one Cu atom adsorbed on Si(110) with each topmost Si atom capped by a single H, prior to any reaction with the substrate | HSE06+D3(BJ)//r2SCAN+rVV10 (remark: the same calculation in r2SCAN+rVV10 missed its lab check) | adatom adsorption energy vs. free atom, sign chosen so that positive means bound: 1.29 eV
elementary step *Rh(hfac)(CO)2 → *Rh(CO)2 + *hfac over Rh(111), hfac: hexafluoroacetylacetonate | harmonic transition-state theory on optB88-vdW//rev-vdW-DF2 (remark: the same calculation in rev-vdW-DF2 missed its lab check on barriers) | decadic logarithm of the forward rate coefficient in s⁻¹ at 200 °C: 3.6 | decadic logarithm of the forward rate coefficient in s⁻¹ at 300 °C: 5.2 | decadic logarithm of the forward rate coefficient in s⁻¹ at 400 °C: 6.4 | log10 of the reverse rate constant in s⁻¹ at 300 °C, per site at unit coverages: 7.3 | log10 of the reactive sticking coefficient at 300 °C: 0.0
OH-terminated amorphous SiO2 (4.1 OH nm⁻²), reaction O-[C3H9Si]* + RuCp2 → O-Ru(C5H5)* + [C3H9Si]C5H5 (RuCp2 = bis(cyclopentadienyl)ruthenium) at a full inhibitor layer of (dimethylamino)trimethylsilane (bound by SiMe3(NMe2) + H* → SiC3H9* + C2H7N; 2.8 per nm²), at a gas pressure of 10 Pa, in a 1.45 nm² simulation cell | transition-state theory on rev-vdW-DF2//r2SCAN+rVV10 (remark: not checked against measurements; a higher saddle may lie on the way; one patch of a glass that a learned potential made; the slab has a lower form; with estimated vibrations) | log10 of the net turnover frequency in s⁻¹ at 150 °C, neglecting competing reactions: -44.4 | log10 of the net turnover frequency in s⁻¹ at 250 °C, neglecting competing reactions: -36.1 | log10 of the net turnover frequency in s⁻¹ at 350 °C, neglecting competing reactions: -30.4
a-InGaZnO4 (low density, 5.53 g/cc), O atom (bonded to 2 In and 1 Ga; 3.55 Å from the defect) at interstitial H (charge +1; as a hydroxyl; nearest metals Ga at 2.5 Å, In at 2.7 Å, In at 2.7 Å, In at 2.8 Å and Zn at 3.1 Å) | r²SCAN (remark: such values missed their lab check; a learned potential made the glass) | ¹⁷O NMR quadrupolar coupling parameter C_Q: 4.61 MHz | asymmetry ηQ of the quadrupole coupling tensor: 0.30
molecular O2 interstitial defect in amorphous InGaO (In/Ga = 2/1), cavity-adjacent site, triplet η¹-O2 on In when q = 0, r(In–O) = 2.46 Å, terminal O not metal-coordinated, EC − EF = 0, relative to O2(g) | HISS (remark: a learned potential made the glass; not checked against measurements, and a related check on crystals missed; without dispersion; one site in one model) | energy of formation for charge state 0: 2.47 eV | energy of formation for charge state -1: 0.38 eV | energy of formation for charge state -2: -0.95 eV
bare Ru(0001), reaction [C2H5O]* + Ru(dmbd)(CO)3 → [C2H5O]Ru(dmbd)(CO)2* + CO (Ru(dmbd)(CO)3 = tricarbonyl(2,3-dimethylbutadiene)ruthenium) at a full inhibitor layer of ethanol (bound by EtOH → C2H5O* + ½ H2; 5.7 per nm²), less one molecule per cell,, 1.57 nm² cell | r2SCAN+rVV10 (remark: not checked against measurements) | reaction energy from the separated reactants to the adsorbed products: -1.66 eV | net reaction energy with reactants and products at infinite separation: -0.36 eV
Cl atom adsorbed on Mo(321) at a Si precoverage of 16.2 nm⁻², slab area 1.11 × 10⁻¹⁴ cm² per cell | rev-vdW-DF2 (remark: this method missed its lab check on clean surfaces; the surface itself rearranges) | adsorption energy (negative values indicate binding): -3.50 eV | change in adsorbate binding energy from the clean surface (positive = weakened, negative = strengthened): 1.20 eV
fluorine incorporated in place of oxygen in an amorphous oxide of In, Ga and Zn in the atomic ratio 4:1:1, O site with O–In bonds of 2.08, 2.12 and 2.13 Å before defect formation, εF at the CBM, μ = ½E(F2) and ½E(O2) | HISS (remark: a learned potential made the glass; not checked against measurements; one site in one model) | energy of formation for charge state +1: -1.24 eV
isolated Re⁰–Hg⁰ atom pair, lowest-energy state found, with respect to the isolated atoms | scalar-relativistic CCSD(T) (remark: not checked against measurements; lacks spin-orbit coupling, which matters here) | interatomic potential at 2.4 Å: 1.182 eV | interatomic potential at 2.6 Å: 0.468 eV | interatomic potential at 2.8 Å: 0.154 eV
monoclinic HfO2, hafnium–oxygen divacancy, charge -3, spin 1/2, on the O site with 3 Hf at a mean 2.08 Å, about C1 symmetry, nucleus: Hf with 6 O at 2.04 to 2.24 Å, 3.38 Å from the atom with the most spin | HSE (remark: hardly checked against measurements for such a metal; the orbital term is left out, and may be large; the isotropic part lacks core polarization) | Hf-177 isotropic HFCC: 151 MHz | b(¹⁷⁷Hf) in A∥ = a + 2b: 11.5 MHz
third transition state in the aqueous cleavage of the Si-H bond of SiHF2-H by HF2⁻, 3 further explicit waters, etchant at 1 mol/L, associative path; at this point: Si-H breaks and H transfer | ωB97M-V/SMD//B3LYP-D4 | WBI of the Si–H bond to the leaving group: 0.37 | IAO net charge q(Si) of the central atom: 1.66 e | net atomic charge of the leaving H from IAO population analysis: -0.25 e
polar orthorhombic (Pca21) HfO2 with Ni on 3.12% of the cation sites and compensating vacancies on 1.56% of the O sites, stress-free, one quasi-random Hf31NiO63 cell, uniform polarization reversal through the tetragonal structure | r²SCAN (remark: not checked against measurements; the tetragonal structure is distorted) | ferroelectric switching energy barrier: 72.5 meV per formula unit | E_reversed − E_initial (dopants fixed in place): 20.7 meV per formula unit | spontaneous polarisation along c, taken as half the switched charge: 48.3 μC/cm²
cubic Ta (Im-3m), freestanding 0.83-nm-diameter nanowire oriented along the [110] direction, 14 atoms per unit cell, T = 300 K, transport along the wire axis, projected onto atomic spheres | r²SCAN (remark: magnetic here, unlike the bulk, perhaps spuriously; functionals differ widely on its moments; very sensitive to the Fermi level) | relative contribution of under-coordinated atoms to the ballistic conductance: 92.0 %
a-InGaZnO (In:Ga:Zn = 2:1:2), Zn atom (bonded to 5 O at 1.95 to 2.18 Å), pristine structure from quench run 2 | r2SCAN with semicore states (remark: such values missed their lab check; a learned potential made the glass) | C_Q (e²qQ/h) of ⁶⁷Zn: 6.0 MHz
t-ZrO2, Cr interstitial | HSE (remark: a lower state may be missing; this method missed its lab check on levels) | emission FWHM at 300 K for hole capture in charge state +2: 0.66 eV
OH-terminated amorphous Al2O3 (7.2 OH nm⁻²), reaction [C2H5O]* + HfCl4 → Cl* + [C2H5O]HfCl3 at a full inhibitor layer of ethanol (bound by EtOH + OH* → C2H5O* + H2O; 5.4 per nm²), less one molecule per cell,, at a gas pressure of 10 Pa, in a 1.11 nm² simulation cell | transition-state theory on HSE06-D3(BJ)//r2SCAN+rVV10 (remark: not checked against measurements; from a constrained structure, not a true saddle; one patch of a glass that a learned potential made; the products lie above the transition state; the slab has a lower form; with estimated vibrations) | log10 of the net turnover frequency in s⁻¹ at 150 °C, neglecting competing reactions: -0.8 | log10 of the net turnover frequency in s⁻¹ at 250 °C, neglecting competing reactions: 2.0 | log10 of the net turnover frequency in s⁻¹ at 350 °C, neglecting competing reactions: 2.7